DFT results

PET-OMat-S (machine-learned potential) gives Pb3Hg2Se3Te2 (Cm) a modulus of rigidity (Hill average) of 10.77 GPa, an E_Hill of 27.47 GPa, a ν_VRH of 0.275, a polycrystalline P-wave velocity of 2.102 km s⁻¹, a S-wave velocity of the polycrystalline material of 1.170 km s⁻¹ and an elastic Debye temperature θD of 122.2 K.